[GW (G0W0 from HSE06)] rhombohedral magnesium cyanamide (MgCN2) (space group R-3m): computed band gap Eg = 6.7 eV